Relaxed structures from a DFT study of Al(N(CH3)2)Cp adsorbed on Al-terminated NiAl(100)

They can include metastable forms and reference structures, such as a clean host or a free molecule. Learned potentials proposed many of the starting structures, and made any amorphous part.

A slab (Al49C7H11NNi36), relaxed in rev-vdW-DF2 with the first 48 atoms held:
104
Lattice="10.3862 0 0 -3.9947 9.5872 0 0 0 25" pbc="T T F"
Al 1.997 0.4 6
Al 5.992 1.198 6
Al -0.399 1.997 6
Al 3.595 2.796 6
Al 7.59 3.595 6
Al 1.198 4.394 6
Al 5.193 5.193 6
Al -1.198 5.992 6
Al 2.796 6.791 6
Al 6.791 7.59 6
Al 0.399 8.389 6
Al 4.394 9.188 6
Ni 0 0 7.44
Ni 3.995 0.799 7.44
Ni 7.989 1.598 7.44
Ni 1.598 2.397 7.44
Ni 5.593 3.196 7.44
Ni -0.799 3.995 7.44
Ni 3.196 4.794 7.44
Ni 7.19 5.593 7.44
Ni 0.799 6.392 7.44
Ni 4.794 7.19 7.44
Ni -1.598 7.989 7.44
Ni 2.397 8.788 7.44
Al 1.997 0.4 8.881
Al 5.992 1.198 8.881
Al -0.399 1.997 8.881
Al 3.595 2.796 8.881
Al 7.59 3.595 8.881
Al 1.198 4.394 8.881
Al 5.193 5.193 8.881
Al -1.198 5.992 8.881
Al 2.796 6.791 8.881
Al 6.791 7.59 8.881
Al 0.399 8.389 8.881
Al 4.394 9.188 8.881
Ni 0 0 10.321
Ni 3.995 0.799 10.321
Ni 7.989 1.598 10.321
Ni 1.598 2.397 10.321
Ni 5.593 3.196 10.321
Ni -0.799 3.995 10.321
Ni 3.196 4.794 10.321
Ni 7.19 5.593 10.321
Ni 0.799 6.392 10.321
Ni 4.794 7.19 10.321
Ni -1.598 7.989 10.321
Ni 2.397 8.788 10.321
Al 1.195 4.403 11.75
Al 5.173 5.153 11.741
Al 6.802 7.614 11.729
Al 4.384 9.2 11.74
Al 2.045 0.403 11.779
Al 5.988 1.195 11.802
Al -0.41 2.007 11.751
Al 3.621 2.765 11.795
Al 7.58 3.59 11.761
Al -1.199 5.998 11.755
Al 2.775 6.79 11.754
Al 0.408 8.404 11.821
Ni 1.588 2.41 13.116
Ni 7.14 5.629 13.12
Ni 4.795 7.16 13.092
Ni 0.037 0.05 13.169
Ni -0.764 3.995 13.217
Ni 3.15 4.752 13.214
Ni -1.6 8.008 13.234
Ni 8.019 1.611 13.272
Ni 5.582 3.164 13.334
Ni 0.787 6.351 13.256
Ni 2.405 8.795 13.284
Ni 4.066 0.785 13.461
Al 7.611 3.69 14.538
Al 6.761 7.586 14.543
Al 4.482 9.119 14.492
Al 5.172 5.228 14.557
Al -1.276 5.987 14.575
Al 2.843 6.766 14.561
Al 1.935 0.402 14.664
Al 6.147 1.215 14.728
Al -0.42 2.008 14.684
Al 3.543 2.83 14.706
Al 1.173 4.393 14.717
Al 0.393 8.235 14.755
C 0.501 2.126 16.482
C 1.375 3.427 16.503
Al 4.207 0.387 16.606
C 1.514 0.951 16.605
C 2.85 2.93 16.641
N 6.04 1.107 16.735
H 5.534 3.166 16.97
H 2.849 8.732 16.971
H 1.086 0.08 17.13
H 3.456 3.647 17.217
H 8.017 0.475 17.258
C 2.754 1.538 17.304
H -0.201 2.131 17.337
C 6.965 0.154 17.391
C 6.162 2.403 17.443
H 7.211 2.755 17.423
H 1.092 4.06 17.363
H 2.609 1.619 18.401
H 6.761 0.106 18.476
H 5.855 2.295 18.499

A slab (Al49C7H11NNi36), relaxed in rev-vdW-DF2 with the first 48 atoms held:
104
Lattice="10.3862 0 0 -3.9947 9.5872 0 0 0 25" pbc="T T F"
Al 1.997 0.4 6
Al 5.992 1.198 6
Al -0.399 1.997 6
Al 3.595 2.796 6
Al 7.59 3.595 6
Al 1.198 4.394 6
Al 5.193 5.193 6
Al -1.198 5.992 6
Al 2.796 6.791 6
Al 6.791 7.59 6
Al 0.399 8.389 6
Al 4.394 9.188 6
Ni 0 0 7.44
Ni 3.995 0.799 7.44
Ni 7.989 1.598 7.44
Ni 1.598 2.397 7.44
Ni 5.593 3.196 7.44
Ni -0.799 3.995 7.44
Ni 3.196 4.794 7.44
Ni 7.19 5.593 7.44
Ni 0.799 6.392 7.44
Ni 4.794 7.19 7.44
Ni -1.598 7.989 7.44
Ni 2.397 8.788 7.44
Al 1.997 0.4 8.881
Al 5.992 1.198 8.881
Al -0.399 1.997 8.881
Al 3.595 2.796 8.881
Al 7.59 3.595 8.881
Al 1.198 4.394 8.881
Al 5.193 5.193 8.881
Al -1.198 5.992 8.881
Al 2.796 6.791 8.881
Al 6.791 7.59 8.881
Al 0.399 8.389 8.881
Al 4.394 9.188 8.881
Ni 0 0 10.321
Ni 3.995 0.799 10.321
Ni 7.989 1.598 10.321
Ni 1.598 2.397 10.321
Ni 5.593 3.196 10.321
Ni -0.799 3.995 10.321
Ni 3.196 4.794 10.321
Ni 7.19 5.593 10.321
Ni 0.799 6.392 10.321
Ni 4.794 7.19 10.321
Ni -1.598 7.989 10.321
Ni 2.397 8.788 10.321
Al -0.399 1.997 11.747
Al 7.596 3.59 11.739
Al 5.186 5.184 11.73
Al 2.036 0.41 11.795
Al 5.944 1.179 11.79
Al 3.585 2.771 11.787
Al 1.191 4.399 11.771
Al -1.195 6.018 11.772
Al 2.791 6.798 11.758
Al 6.82 7.574 11.754
Al 0.395 8.428 11.82
Al 4.391 9.183 11.755
Ni 7.953 1.609 13.164
Ni 5.616 3.187 13.181
Ni -0.832 4.02 13.238
Ni 3.179 4.819 13.242
Ni 7.189 5.521 13.218
Ni 0.815 6.425 13.211
Ni 4.802 7.162 13.181
Ni -3.97 9.542 13.183
Ni 1.554 2.39 13.255
Ni -1.558 8.066 13.314
Ni 2.404 8.804 13.258
Ni 3.973 0.749 13.564
Al -0.479 1.98 14.52
Al 5.184 5.161 14.547
Al 6.787 7.51 14.529
Al 3.584 2.856 14.571
Al 1.167 4.415 14.603
Al -1.196 6.02 14.589
Al 2.839 6.807 14.625
Al 4.45 9.171 14.577
Al 1.807 0.416 14.725
Al 6.121 1.227 14.692
Al 7.611 3.601 14.68
Al 0.498 8.26 14.822
Al 3.961 0.63 16.39
C 7.012 3.236 16.604
N 2.027 0.453 16.723
C 6.401 1.796 16.665
H 1.714 2.55 16.942
C 5.851 4.099 16.972
H -1.884 7.931 17.008
H 7.092 1.068 17.119
H 5.917 5.192 17.067
H 7.864 3.4 17.295
C 1.458 1.609 17.45
C 4.77 3.378 17.397
H 0.356 1.535 17.504
C 5.064 1.916 17.462
H -3.447 8.687 17.461
C -2.348 8.816 17.464
H 3.845 3.83 17.765
H 1.855 1.643 18.481
H 5.131 1.599 18.525
H -2.012 8.885 18.515
